{"formula": "Cd5S2Te3", "sg": "I-4m2, #119", "xc": "r2SCAN", "calculated band gap [eV]": 1.0}
{"formula": "B2Al4P3As3", "sg": "P3m1, #156", "xc": "r2SCAN+D4", "calculated smallest valence-to-conduction band gap at the same k-point [eV]": 0.630}
{"formula": "Mg5ZnTe6", "sg": "P-31m", "case": "+2% uniaxial strain along [0001]", "xc": "PET-MAD-S 1.6 (machine-learned potential)", "atomic volume [Å³ per atom]": 26}
{"formula": "Hf3ZrCN3", "sg": "I4mm, #107", "case": "at the lattice parameters of Hf3TiCN3", "xc": "r2SCAN", "phonon-limited in-plane resistivity ρab at 300 K [uOhm cm]": 10.09, "ρc (phonon-limited, 300 K) [uOhm cm]": 19.40, "EPC constant λ": 0.541, "electron mean free path λ (300 K) [nm]": 8.500}
{"formula": "HfZr2GeO8", "sg": "I-42m, #121", "xc": "HSE06", "energy relative to the composition-weighted average of Zr3GeO8 and Hf3GeO8 in their I-42m forms [meV per atom]": -2.037}
{"formula": "SnHfSi2O8", "sg": "P2/m, #10", "xc": "PET-OMAD-S (machine-learned potential)", "atomic volume [Å³ per atom]": 10}
{"formula": "TaNb2Ru", "sg": "F-43m, #216", "xc": "rMS-RPBEl", "atomic volume [Å³ per atom]": 17}
{"formula": "CsSrBiBr6", "sg": "P312, #149", "xc": "HISS", "calculated smallest valence-to-conduction band gap at the same k-point [eV]": 4.818}
{"formula": "K2ZnGeCl6", "sg": "R3, #146", "xc": "HISS", "calculated band gap [eV]": 5.3}
{"formula": "Ti3In", "sg": "Fmmm, #69", "xc": "r2SCAN", "atomic volume [Å³ per atom]": 18}
{"formula": "AgC2N3", "sg": "Pnma", "case": "-3% uniaxial strain along [001]", "xc": "PBEsol", "calculated band gap [eV]": 3.4}
{"formula": "BaSrWMoO8", "sg": "I-4, #82", "xc": "HSE06", "E_form [eV atom⁻¹]": -2.6}
{"formula": "SnSi3Ge6", "sg": "Cm", "case": "at 8 GPa", "xc": "DD-PBE0", "calculated smallest valence-to-conduction band gap at the same k-point [eV]": 0.808}
{"formula": "Fe2O5", "sg": "C2/m, #12", "xc": "r2SCAN", "remark": "not the ground state; doubtful", "E_form [eV atom⁻¹]": -1.0}
{"formula": "ScAu4Zn", "sg": "P-1, #2", "xc": "HSE03", "calculated band gap [eV]": 0.0}
{"formula": "Pt2S3Te", "sg": "P3m1, #156", "case": "+3% biaxial strain parallel to (0001)", "xc": "r2SCAN+D3(BJ)", "εzz (z normal to the (0001) plane) [%]": -6.614}